Relaxed structures from a DFT study of Co on Si's site at the 90° Shockley partial in Si (Fd-3m)

They can include metastable forms and reference structures, such as a clean host or a free molecule. Learned potentials proposed many of the starting structures, and made any amorphous part.

The defect in the dipole's cell (CoSi575, charge -2, net moment 1.1 μB), relaxed in r2SCAN:
576
Lattice="18.8602 -18.9094 0.0129 21.0645 18.9094 -0.0214 0 0 15.3992" pbc="T T T"
Si 19.638 -16.152 0.013
Si 21.826 -15.348 0.016
Si 15.067 -13.004 0.01
Si 21.738 -12.991 0.013
Si 17.288 -12.206 0.013
Si 23.923 -12.159 0.013
Si 10.548 -9.868 0.013
Si 17.258 -9.841 0.011
Si 23.9 -9.817 0.012
Si 19.484 -9.054 0.012
Si 19.515 -6.693 0.013
Si 26.132 -6.694 0.009
Si 8.261 -5.883 0.007
Si 15.066 -5.9 0.005
Si 21.742 -5.9 0.012
Si 28.347 -5.927 0.038
Si 28.416 -3.587 0.048
Si 15.167 -3.535 0.005
Si 21.847 -3.542 0.012
Si 3.675 -2.757 0.017
Si 17.437 -2.757 0.007
Si 24.081 -2.749 0.006
Si 17.744 -0.41 0.015
Si 1.077 0.393 0.024
Si 19.978 0.4 -0.003
Si 20.27 2.747 0.008
Si 34.005 2.7 0
Si 7.345 2.795 0.001
Si 13.753 2.892 0.019
Si 29.331 3.431 0.042
Si 22.516 3.547 0.007
Si 36.217 3.54 -0.004
Si 15.963 3.603 0.01
Si 29.361 5.828 0.019
Si 16.022 5.94 0.014
Si 22.625 5.905 0.005
Si 31.607 6.641 -0.005
Si 18.233 6.71 0.006
Si 24.867 6.682 0.006
Si 24.896 9.048 0.002
Si 11.655 9.078 0.001
Si 18.25 9.056 0.009
Si 27.131 9.831 0.012
Si 13.856 9.857 0.04
Si 20.458 9.852 -0.001
Si 20.419 12.208 -0.004
Si 27.105 12.207 -0.001
Si 16.026 13.005 0.007
Si 22.629 12.997 -0.007
Si 22.529 15.356 -0.011
Si 34.804 -3.555 0.059
Si 3.345 -0.397 0.076
Si 7.633 0.43 0.07
Si 13.84 12.197 0.088
Si 30.639 -2.859 0.218
Si 13.356 0.609 0.263
Si 31.116 -0.592 0.629
Si 11.141 0.616 1.255
Si 33.311 -0.728 1.577
Si 11.722 -3.428 1.805
Si 10.585 2.868 1.76
Si 16.315 -16.159 1.934
Si 18.516 -15.353 1.939
Si 18.418 -12.995 1.935
Si 25.032 -12.951 1.923
Si 13.892 -12.261 1.933
Si 20.626 -12.2 1.936
Si 13.89 -9.869 1.927
Si 20.595 -9.843 1.934
Si 27.203 -9.8 1.912
Si 16.128 -9.067 1.938
Si 29.424 -9.062 1.936
Si 9.43 -9.043 1.94
Si 22.803 -9.04 1.937
Si 16.163 -6.691 1.941
Si 22.832 -6.689 1.936
Si 29.442 -6.732 1.948
Si 9.436 -6.639 1.928
Si 18.408 -5.909 1.939
Si 25.048 -5.905 1.932
Si 11.685 -5.827 1.868
Si 25.138 -3.552 1.932
Si 4.832 -3.533 1.945
Si 18.514 -3.546 1.942
Co 33.791 -2.886 1.94
Si 20.762 -2.75 1.933
Si 14.056 -2.704 1.909
Si 21.046 -0.4 1.915
Si 27.609 -0.428 1.89
Si 23.313 0.394 1.865
Si 37.693 0.386 1.904
Si 23.626 2.741 1.92
Si 4.079 2.764 1.931
Si 16.977 2.753 1.94
Si 32.728 3.378 1.921
Si 19.203 3.546 1.936
Si 25.916 3.493 1.915
Si 6.231 3.614 1.904
Si 12.72 3.73 1.923
Si 32.718 5.793 1.916
Si 19.305 5.9 1.932
Si 25.991 5.869 1.92
Si 12.741 6.038 1.935
Si 14.956 6.742 1.939
Si 21.528 6.699 1.929
Si 8.351 6.782 1.865
Si 28.268 9.029 1.936
Si 21.558 9.059 1.927
Si 23.783 9.848 1.925
Si 17.157 9.854 1.931
Si 17.109 12.196 1.931
Si 23.755 12.213 1.922
Si 19.302 12.991 1.921
Si 25.979 13.01 1.924
Si 19.192 15.342 1.904
Si 21.382 16.138 1.914
Si 21.07 18.497 1.918
Si 27.358 -2.786 1.961
Si 7.057 -2.705 1.954
Si 14.537 -0.377 2.009
Si 4.478 0.415 1.996
Si 16.753 0.4 1.963
Si 30.382 2.642 2.027
Si 28.251 6.63 1.958
Si 14.957 9.071 1.953
Si 31.636 -5.915 2.052
Si 6.792 -0.338 2.104
Si 31.71 -3.559 2.197
Si 29.81 0.334 2.321
Si 11.241 -0.343 3.463
Si 34.224 0.271 3.613
Si 9.472 3.684 3.695
Si 26.091 -9.064 3.843
Si 12.774 -9.035 3.843
Si 12.792 -6.637 3.822
Si 34.7 -3.682 3.814
Si 10.661 -2.649 3.752
Si 24.287 -0.402 3.826
Si 36.537 -0.446 3.765
Si 1.095 0.399 3.838
Si 26.503 0.373 3.777
Si 33.974 2.658 3.808
Si 13.695 2.781 3.83
Si 22.528 3.542 3.846
Si 36.193 3.511 3.826
Si 22.634 5.905 3.848
Si 9.452 6.008 3.766
Si 31.606 6.631 3.848
Si 24.879 6.686 3.843
Si 24.913 9.061 3.844
Si 20.409 12.196 3.845
Si 27.147 12.253 3.844
Si 22.617 12.986 3.844
Si 22.512 15.342 3.835
Si 18.01 16.107 3.796
Si 19.644 -16.15 3.863
Si 21.83 -15.344 3.866
Si 15.055 -13.028 3.851
Si 21.734 -12.993 3.86
Si 17.279 -12.224 3.857
Si 23.926 -12.192 3.858
Si 10.547 -9.875 3.86
Si 17.257 -9.857 3.857
Si 23.891 -9.848 3.857
Si 19.481 -9.064 3.858
Si 19.515 -6.704 3.858
Si 26.096 -6.736 3.855
Si 28.312 -6.032 3.862
Si 15.051 -5.874 3.863
Si 21.739 -5.904 3.859
Si 8.323 -5.804 3.861
Si 28.315 -3.726 3.878
Si 15.127 -3.498 3.87
Si 21.842 -3.549 3.855
Si 8.312 -3.389 3.852
Si 3.65 -2.766 3.861
Si 24.068 -2.756 3.852
Si 17.417 -2.745 3.868
Si 3.33 -0.405 3.865
Si 17.728 -0.398 3.924
Si 13.439 0.423 3.901
Si 19.995 0.396 3.874
Si 20.281 2.746 3.857
Si 26.986 2.699 3.876
Si 7.298 2.893 3.856
Si 15.912 3.553 3.86
Si 29.356 5.819 3.912
Si 16 5.906 3.863
Si 18.216 6.688 3.855
Si 11.645 6.772 3.856
Si 18.24 9.038 3.853
Si 11.639 9.091 3.865
Si 13.854 9.813 3.887
Si 20.448 9.84 3.852
Si 27.151 9.861 3.852
Si 13.842 12.132 3.921
Si 16.029 12.916 3.892
Si 29.322 3.42 3.975
Si 30.443 -2.861 4.06
Si 7.706 0.603 4.121
Si 29.891 -0.614 4.541
Si 9.912 0.607 5.122
Si 27.68 -0.605 5.529
Si 10.451 2.852 5.627
Si 11.713 -3.437 5.737
Si 33.411 -0.458 5.68
Si 37.679 0.377 5.681
Si 8.358 6.75 5.717
Si 19.171 15.34 5.729
Si 21.371 16.139 5.749
Si 21.089 18.504 5.731
Si 16.291 -16.171 5.773
Si 18.499 -15.364 5.784
Si 18.408 -13.005 5.785
Si 25.024 -12.943 5.796
Si 13.935 -12.216 5.776
Si 20.618 -12.211 5.786
Si 20.584 -9.854 5.786
Si 13.91 -9.839 5.767
Si 27.195 -9.826 5.764
Si 16.144 -9.054 5.779
Si 22.793 -9.058 5.781
Si 29.401 -9.063 5.801
Si 9.429 -9.049 5.786
Si 16.176 -6.687 5.778
Si 22.814 -6.711 5.785
Si 29.398 -6.74 5.812
Si 9.435 -6.648 5.782
Si 18.418 -5.909 5.782
Si 25.025 -5.938 5.78
Si 11.68 -5.834 5.761
Si 18.527 -3.551 5.781
Si 25.078 -3.602 5.787
Si 4.817 -3.55 5.775
Si 27.286 -2.888 5.781
Si 20.774 -2.751 5.782
Si 33.7 -2.823 5.768
Si 7.027 -2.708 5.768
Si 14.019 -2.698 5.819
Si 21.062 -0.403 5.793
Si 4.317 0.407 5.816
Si 16.595 0.406 5.847
Si 23.295 0.406 5.774
Si 16.966 2.747 5.787
Si 4.079 2.772 5.779
Si 23.604 2.754 5.781
Si 19.199 3.539 5.779
Si 25.874 3.53 5.779
Si 32.857 3.491 5.767
Si 6.237 3.631 5.799
Si 12.666 3.581 5.757
Si 12.708 5.927 5.766
Si 19.303 5.897 5.78
Si 25.975 5.895 5.778
Si 32.781 5.867 5.765
Si 14.921 6.693 5.791
Si 21.529 6.69 5.775
Si 28.229 6.666 5.806
Si 14.939 9.032 5.808
Si 21.558 9.05 5.773
Si 28.26 9.05 5.784
Si 17.152 9.797 5.791
Si 23.783 9.836 5.771
Si 17.127 12.131 5.796
Si 23.75 12.2 5.765
Si 19.301 12.985 5.771
Si 25.971 12.995 5.767
Si 31.603 -6.001 5.854
Si 31.566 -3.677 5.924
Si 6.527 -0.373 5.88
Si 14.274 -0.338 5.947
Si 30.632 2.672 5.884
Si 31.234 0.364 6.17
Si 9.818 -0.372 7.309
Si 26.76 0.336 7.542
Si 10.413 -2.681 7.594
Si 24.442 -0.407 7.643
Si 36.718 -0.419 7.649
Si 34.506 0.355 7.574
Si 9.469 3.676 7.588
Si 9.445 5.999 7.644
Si 19.637 -16.154 7.71
Si 21.825 -15.35 7.715
Si 15.067 -13.006 7.707
Si 21.736 -12.992 7.711
Si 17.287 -12.208 7.712
Si 23.922 -12.161 7.712
Si 10.548 -9.87 7.711
Si 17.258 -9.842 7.71
Si 23.897 -9.818 7.71
Si 12.782 -9.057 7.693
Si 19.483 -9.054 7.711
Si 26.105 -9.035 7.69
Si 12.813 -6.672 7.673
Si 19.514 -6.694 7.712
Si 26.124 -6.694 7.706
Si 8.261 -5.882 7.706
Si 15.066 -5.9 7.704
Si 21.741 -5.901 7.711
Si 28.338 -5.928 7.731
Si 28.375 -3.582 7.741
Si 34.795 -3.639 7.682
Si 8.189 -3.508 7.694
Si 15.168 -3.535 7.705
Si 21.843 -3.542 7.714
Si 3.669 -2.758 7.71
Si 17.438 -2.757 7.707
Si 24.075 -2.749 7.709
Si 17.743 -0.409 7.715
Si 1.074 0.391 7.718
Si 19.977 0.399 7.697
Si 20.269 2.747 7.709
Si 27.022 2.695 7.667
Si 34.01 2.692 7.699
Si 7.343 2.792 7.7
Si 13.752 2.891 7.719
Si 29.33 3.43 7.74
Si 22.515 3.547 7.707
Si 36.219 3.537 7.692
Si 15.963 3.601 7.711
Si 29.361 5.828 7.717
Si 16.022 5.937 7.715
Si 22.624 5.904 7.705
Si 31.608 6.637 7.69
Si 11.65 6.74 7.687
Si 18.236 6.701 7.711
Si 24.866 6.681 7.706
Si 18.254 9.044 7.717
Si 24.896 9.048 7.701
Si 11.645 9.063 7.697
Si 13.852 9.825 7.734
Si 20.458 9.849 7.699
Si 27.131 9.832 7.71
Si 20.42 12.205 7.695
Si 27.105 12.207 7.697
Si 16.021 12.936 7.699
Si 22.629 12.995 7.692
Si 22.52 15.354 7.677
Si 18.092 16.125 7.673
Si 3.343 -0.398 7.774
Si 7.632 0.428 7.768
Si 13.825 12.158 7.77
Si 30.59 -2.858 7.88
Si 13.356 0.608 7.964
Si 31.133 -0.61 8.357
Si 11.141 0.615 8.955
Si 33.339 -0.61 9.348
Si 11.722 -3.428 9.504
Si 10.585 2.868 9.46
Si 16.32 -16.151 9.632
Si 18.521 -15.349 9.637
Si 18.42 -12.992 9.634
Si 25.026 -12.957 9.623
Si 13.893 -12.26 9.631
Si 20.628 -12.199 9.635
Si 13.89 -9.868 9.625
Si 20.595 -9.842 9.633
Si 27.188 -9.816 9.611
Si 16.129 -9.066 9.637
Si 29.407 -9.091 9.633
Si 9.431 -9.042 9.638
Si 22.803 -9.04 9.637
Si 29.401 -6.77 9.643
Si 16.164 -6.691 9.64
Si 22.831 -6.689 9.636
Si 9.436 -6.639 9.626
Si 18.409 -5.909 9.638
Si 25.046 -5.905 9.632
Si 11.686 -5.827 9.567
Si 25.133 -3.552 9.636
Si 4.833 -3.533 9.639
Si 18.514 -3.546 9.643
Si 33.747 -2.899 9.63
Si 20.762 -2.751 9.636
Si 14.057 -2.704 9.609
Si 21.045 -0.4 9.616
Si 27.602 -0.424 9.584
Si 23.311 0.394 9.567
Si 37.702 0.397 9.601
Si 23.624 2.742 9.62
Si 4.076 2.761 9.63
Si 16.977 2.753 9.642
Si 32.729 3.38 9.618
Si 19.204 3.543 9.638
Si 25.914 3.494 9.616
Si 6.228 3.609 9.604
Si 12.72 3.729 9.624
Si 32.718 5.795 9.613
Si 19.306 5.896 9.637
Si 25.991 5.87 9.62
Si 12.741 6.037 9.635
Si 14.956 6.739 9.641
Si 21.528 6.698 9.63
Si 8.344 6.771 9.565
Si 28.267 9.03 9.634
Si 21.559 9.058 9.627
Si 17.157 9.847 9.636
Si 23.784 9.848 9.624
Si 17.115 12.191 9.639
Si 23.757 12.213 9.621
Si 19.308 12.988 9.622
Si 25.98 13.01 9.623
Si 19.204 15.338 9.601
Si 21.391 16.141 9.606
Si 21.076 18.5 9.617
Si 31.595 -6.007 9.736
Si 27.351 -2.783 9.67
Si 7.058 -2.705 9.65
Si 14.537 -0.377 9.71
Si 4.478 0.413 9.694
Si 16.753 0.4 9.664
Si 30.378 2.646 9.726
Si 28.25 6.632 9.655
Si 14.956 9.068 9.656
Si 31.572 -3.682 9.813
Si 6.793 -0.338 9.803
Si 29.8 0.339 10.012
Si 11.241 -0.343 11.163
Si 34.246 0.333 11.366
Si 9.473 3.686 11.395
Si 26.09 -9.064 11.544
Si 12.774 -9.035 11.543
Si 12.792 -6.636 11.522
Si 10.66 -2.649 11.451
Si 24.29 -0.401 11.527
Si 36.561 -0.418 11.475
Si 1.101 0.403 11.537
Si 26.507 0.372 11.48
Si 33.981 2.699 11.518
Si 13.695 2.782 11.531
Si 22.529 3.543 11.547
Si 36.205 3.529 11.526
Si 22.635 5.905 11.549
Si 9.454 6.011 11.467
Si 31.606 6.634 11.547
Si 24.88 6.686 11.543
Si 24.913 9.062 11.544
Si 20.413 12.196 11.548
Si 27.148 12.254 11.543
Si 22.621 12.987 11.543
Si 22.524 15.343 11.529
Si 18.105 16.144 11.527
Si 19.646 -16.147 11.562
Si 21.832 -15.342 11.566
Si 15.061 -13.015 11.552
Si 21.734 -12.991 11.561
Si 17.285 -12.217 11.557
Si 23.927 -12.192 11.558
Si 10.546 -9.873 11.558
Si 17.259 -9.852 11.557
Si 23.891 -9.848 11.558
Si 19.484 -9.061 11.558
Si 19.517 -6.701 11.558
Si 26.094 -6.736 11.557
Si 28.31 -6.034 11.566
Si 15.051 -5.874 11.563
Si 21.741 -5.903 11.56
Si 8.323 -5.804 11.56
Si 28.334 -3.726 11.577
Si 34.811 -3.603 11.586
Si 15.127 -3.498 11.57
Si 21.844 -3.548 11.558
Si 8.311 -3.389 11.55
Si 3.659 -2.765 11.555
Si 24.072 -2.756 11.558
Si 17.416 -2.745 11.569
Si 3.334 -0.405 11.564
Si 17.729 -0.398 11.625
Si 13.438 0.424 11.602
Si 19.996 0.395 11.576
Si 20.282 2.744 11.559
Si 26.985 2.7 11.576
Si 7.299 2.895 11.555
Si 15.912 3.555 11.562
Si 29.354 5.825 11.609
Si 15.999 5.908 11.567
Si 18.216 6.69 11.558
Si 11.648 6.777 11.556
Si 18.239 9.041 11.559
Si 11.643 9.098 11.566
Si 13.861 9.824 11.589
Si 20.449 9.84 11.552
Si 27.152 9.861 11.552
Si 13.842 12.147 11.628
Si 16.022 12.963 11.575
Si 29.318 3.428 11.672
Si 30.471 -2.869 11.754
Si 7.707 0.604 11.821
Si 29.9 -0.614 12.218
Si 9.912 0.609 12.823
Si 27.692 -0.613 13.225
Si 10.452 2.854 13.328
Si 11.712 -3.437 13.437
Si 33.404 -0.429 13.398
Si 37.692 0.396 13.395
Si 8.36 6.754 13.417
Si 19.225 15.35 13.449
Si 21.099 18.509 13.433
Si 16.296 -16.157 13.477
Si 18.504 -15.358 13.486
Si 18.412 -12.999 13.486
Si 25.026 -12.941 13.497
Si 13.936 -12.212 13.478
Si 20.621 -12.207 13.487
Si 20.587 -9.851 13.486
Si 13.911 -9.836 13.467
Si 27.199 -9.821 13.465
Si 16.145 -9.052 13.48
Si 22.795 -9.056 13.483
Si 29.406 -9.056 13.502
Si 9.429 -9.048 13.485
Si 16.176 -6.686 13.478
Si 22.817 -6.709 13.486
Si 29.406 -6.732 13.514
Si 9.435 -6.648 13.482
Si 18.419 -5.908 13.482
Si 25.029 -5.937 13.484
Si 11.68 -5.835 13.461
Si 18.527 -3.55 13.482
Si 25.094 -3.601 13.488
Si 4.817 -3.549 13.476
Si 27.31 -2.896 13.489
Si 20.774 -2.751 13.483
Si 33.727 -2.785 13.506
Si 7.027 -2.708 13.468
Si 14.018 -2.699 13.518
Si 21.065 -0.404 13.494
Si 4.318 0.408 13.517
Si 16.594 0.406 13.547
Si 23.3 0.406 13.475
Si 16.966 2.747 13.488
Si 4.08 2.773 13.48
Si 23.605 2.754 13.482
Si 19.199 3.539 13.479
Si 25.875 3.53 13.48
Si 32.852 3.508 13.475
Si 6.238 3.632 13.499
Si 12.667 3.586 13.457
Si 12.71 5.934 13.468
Si 19.304 5.897 13.48
Si 25.976 5.895 13.479
Si 32.779 5.879 13.467
Si 14.922 6.705 13.492
Si 21.53 6.691 13.474
Si 28.23 6.666 13.507
Si 14.94 9.048 13.514
Si 21.559 9.051 13.474
Si 28.26 9.05 13.484
Si 17.148 9.829 13.484
Si 23.784 9.837 13.471
Si 17.115 12.174 13.495
Si 23.751 12.202 13.466
Si 19.305 12.992 13.469
Si 25.972 12.995 13.467
Si 21.41 16.147 13.453
Si 31.61 -5.984 13.566
Si 31.596 -3.66 13.634
Si 6.529 -0.372 13.58
Si 14.273 -0.338 13.647
Si 30.627 2.685 13.576
Si 31.216 0.381 13.854
Si 9.818 -0.371 15.009
Si 26.774 0.332 15.242
Si 10.411 -2.681 15.294
Si 24.451 -0.408 15.343
Si 36.712 -0.412 15.344
Si 34.496 0.369 15.293
Si 9.471 3.681 15.288
Si 9.449 6.006 15.344
Si 12.782 -9.056 15.394
Si 26.109 -9.033 15.391
Si 12.812 -6.672 15.373
Si 8.187 -3.509 15.395
Si 27.025 2.694 15.366
Si 11.654 6.752 15.388
Si 18.114 16.138 15.364
